Calculated properties

r2SCAN predicts that orthorhombic ScAu [#62] has a plasma energy of 2.88 eV, a root-mean-square Fermi velocity of 2.61 ×10⁵ m/s, a figure of merit ρ_0λ of 17.4 ×10⁻¹⁶ Ω m², a smallest principal plasma frequency of 2.37 eV, an ω_p,max of 3.26 eV and a figure of merit ρλ along the optimal transport axis of 15.2 ×10⁻¹⁶ Ω m².

r²SCAN+SOC gives monoclinic Na2Ca3PbO6 [#12] an energy separation of the spin-split valence bands of 0.00 meV, a VB spin-splitting coefficient α of 0.00 eV Å, a CB spin splitting of 0.00 meV and a conduction-band spin-splitting coefficient α of 0.00 eV Å.

r²SCAN+rVV10 shifted to the HSE06 gap predicts that monoclinic K2PbCd2Te4 [#12] has a refractive index n for 589 nm light polarised at 26° to the c axis of 3.12, an index of refraction at 589 nm along a principal axis tilted 47° from a of 3.13 and a refractive index for 589 nm light polarised parallel to the b-axis of 3.15.

r²SCAN+U gives monoclinic ZnCoTe3O8 [#5] a magnetic moment per atom of 0.00 μB/atom.

r2SCAN gives BaMg3Ag2 [C2/m] a resistivity–mean free path product along the worst axis of 37.9 ×10⁻¹⁶ Ω m².

GW (G0W0 from r²SCAN) predicts that fluorite-type SrF2 has a calculated minimum vertical gap between the valence and conduction bands of 11.20 eV, a Z_VBM of 0.81, a CBM quasiparticle weight Z of 0.90, a calculated SOC-corrected band gap of 11.09 eV and a calculated E_g^dir (with SOC) of 11.17 eV.

r2SCAN predicts that orthorhombic BaPd2Si2 [#63] has a reflectance (λ = 450 nm) of 39 %, a reflectance (λ = 550 nm) of 49 %, a reflectance (λ = 633 nm) of 49 % and a reflectance (λ = 650 nm) of 48 %.

r2SCAN predicts that tetragonal LaFe9Al4 [#140] has a plasma energy of 3.10 eV, a root-mean-square Fermi velocity of 2.96 ×10⁵ m/s, a figure of merit ρ_0λ of 18.3 ×10⁻¹⁶ Ω m², a smallest principal plasma frequency of 2.72 eV, an ω_p,max of 3.75 eV and a figure of merit ρλ along the optimal transport axis of 12.3 ×10⁻¹⁶ Ω m².

r2SCAN predicts that cubic Ag4InBi [#216] has an electron occupation of the 4d subshell per silver atom of 9.8, an E_F-referenced center of mass of the occupied Ag 4d partial DOS of -4.80 eV, an electron occupation of the 5s subshell per indium atom of 1.6, an E_F-referenced center of mass of the occupied In 5s partial DOS of -4.75 eV, an electron occupation of the 5p subshell per indium atom of 2.0 and an E_F-referenced center of mass of the occupied In 5p partial DOS of -3.29 eV.

r²SCAN+rVV10 gives trigonal RbAgThCl6 [#163] a magnitude of the Cl quadrupole coupling constant of 6.77 MHz and a highest nuclear quadrupole resonance frequency of chlorine of 3.39 MHz.

r2SCAN predicts that orthorhombic Y3TaB7 [#63] has a perceptual lightness L* of 69, a color coordinate a* of 0.00, a CIELAB b* of 3 and a chroma in the CIE L*a*b* colour space of 3.

r2SCAN predicts that tetragonal Gd2Cu2In [#127] has an electron occupation of the 5s subshell per indium atom of 1.2, an E_F-referenced center of mass of the occupied In 5s partial DOS of -5.68 eV, an electron occupation of the 5p subshell per indium atom of 2.5 and an E_F-referenced center of mass of the occupied In 5p partial DOS of -1.99 eV.

r2SCAN predicts that tetragonal YMg3Au4 [#123] has a mean Y Bader volume of 14.4 Å³, a mean Mg Bader volume of 6.1 Å³ and a mean Au Bader volume of 30.1 Å³.

r²SCAN+U shifted to the HSE06 gap gives cubic perovskite RbVF3 a long-wavelength limit of the optical refractive index n_∞ of 1.54, an electronic contribution to the dielectric constant of 2.38, a RI at 589 nm of 1.55, an Abbe number of 70, an absorption threshold for vertical transitions at α = 1 μm⁻¹ of 5.76 eV and a calculated absorption onset relative to the band gap of 1.61 eV.

r2SCAN gives orthorhombic Ta3WIr4 [#47] a reflectance (λ = 450 nm) of 56 %, a reflectance (λ = 550 nm) of 49 %, a reflectance (λ = 633 nm) of 45 % and a reflectance (λ = 650 nm) of 44 %.

r²SCAN+U+rVV10 gives trigonal Cs2PbMnBr6 [#164] an average spin moment per Mn atom including induced moments of 5 μ_B.

r2SCAN predicts that orthorhombic SrLaRh2Al4 [#38] has a zz component of the Sr electric-field-gradient tensor in its principal axis system of -7.43 ×10²¹ V/m², an EFG asymmetry parameter η at the Sr site of 0.85, a magnitude of the Sr quadrupole coupling constant of 54.8 MHz, a highest nuclear quadrupole resonance frequency of strontium of 8.57 MHz, a zz component of the La electric-field-gradient tensor in its principal axis system of 9.90 ×10²¹ V/m² and an EFG asymmetry parameter η at the La site of 0.62.

r2SCAN predicts that orthorhombic ZrPtSi [#62] has a plasma energy of 1.10 eV, a root-mean-square Fermi velocity of 3.23 ×10⁵ m/s, a figure of merit ρ_0λ of 139 ×10⁻¹⁶ Ω m², a smallest principal plasma frequency of 0.94 eV, an ω_p,max of 1.30 eV and a figure of merit ρλ along the optimal transport axis of 103 ×10⁻¹⁶ Ω m².

r²SCAN+rVV10 gives monoclinic Sn4AsSeS2 [#10] an imaginary dielectric function ε_2 (interband only) at 0.5 eV of 22, an imaginary dielectric function ε_2 (interband only) at 0.75 eV of 6.5, an imaginary dielectric function ε_2 (interband only) at 1 eV of 5.9, an imaginary dielectric function ε_2 (interband only) at 1.25 eV of 7.8, an imaginary dielectric function ε_2 (interband only) at 1.5 eV of 18 and an imaginary dielectric function ε_2 (interband only) at 2 eV of 43.

r2SCAN gives monoclinic Y2Sc3Rh2 [#12] a d(log moment)/d(log volume) of 1.67 and a bulk modulus of elasticity of 68.8 GPa.

r2SCAN predicts that monoclinic Ce3Y2ThS6 [#12] has a ΔH_f of -2.27 eV atom⁻¹.

r2SCAN predicts that orthorhombic Y3Ag4Ga4 [#71] has a λ_dip (reflectance) of 430 nm and a reflectance at the dip of 39 %.

r2SCAN predicts that monoclinic Ba8MgIn2 [#12] has a plasma energy of 1.43 eV, a root-mean-square Fermi velocity of 2.34 ×10⁵ m/s, a figure of merit ρ_0λ of 60.1 ×10⁻¹⁶ Ω m², a smallest principal plasma frequency of 1.10 eV, an ω_p,max of 1.87 eV and a figure of merit ρλ along the optimal transport axis of 37.5 ×10⁻¹⁶ Ω m².

r2SCAN gives hexagonal RhGa2Al6 [#189] a resistivity–mean free path product along the worst axis of 20.8 ×10⁻¹⁶ Ω m².

r2SCAN predicts that β-tridymite SiO2 [P63/mmc] has a zz component of the Si electric-field-gradient tensor in its principal axis system of 0.013 ×10²¹ V/m² and an EFG asymmetry parameter η at the Si site of 0.00.

r²SCAN+U+rVV10 gives CsSrVBr6 [P312] a zz component of the Br electric-field-gradient tensor in its principal axis system of 19.8 ×10²¹ V/m², an EFG asymmetry parameter η at the Br site of 0.39, a magnitude of the Br quadrupole coupling constant of 148 MHz and a highest nuclear quadrupole resonance frequency of bromine of 75.6 MHz.

r2SCAN gives tetragonal Cs2SrMgF6 [#123] a mean Cs Bader volume of 32.4 Å³, a mean Sr Bader volume of 15.8 Å³, a mean Mg Bader volume of 5.3 Å³ and a mean F Bader volume of 16.2 Å³.

r²SCAN+rVV10 gives tetragonal Y5SnSe4 [#87] a free-carrier plasma energy without interband screening of 4.54 eV, a minimum unscreened ħω_p over polarizations of 4.37 eV, a lowest plasmon frequency of 16.37 eV, a fraction of incident sunlight absorbed by an opaque specimen of 51 %, a T_lum (film thickness 10 nm) of 53 % and a spectral width of the indefinite-permittivity range of 0.00 eV.

r²SCAN+U shifted to the HSE06 gap gives Rb3La2CeO6 [C2/m] a long-wavelength limit of the optical refractive index n_∞ of 1.84, an electronic contribution to the dielectric constant of 3.38, a RI at 589 nm of 1.88, a birefringence in the long-wavelength limit of 0.076, an optical anisotropy Δn (589 nm) of 0.078 and an absorption threshold for vertical transitions at α = 1 μm⁻¹ of 3.18 eV.

r2SCAN gives monoclinic MoCoSi [#11] a ΔH_f of -0.38 eV atom⁻¹.

r2SCAN predicts that Na2BiAcF8 [Pmmm] has a zz component of the Na electric-field-gradient tensor in its principal axis system of 0.057 ×10²¹ V/m², an EFG asymmetry parameter η at the Na site of 0.20, a magnitude of the Na quadrupole coupling constant of 0.143 MHz, a highest nuclear quadrupole resonance frequency of sodium of 0.072 MHz, a zz component of the Bi electric-field-gradient tensor in its principal axis system of -5.73 ×10²¹ V/m² and an EFG asymmetry parameter η at the Bi site of 0.51.

r2SCAN gives orthorhombic Sc3NiAg [#69] a perceptual lightness L* of 73, a color coordinate a* of 7, a CIELAB b* of 2 and a chroma in the CIE L*a*b* colour space of 7.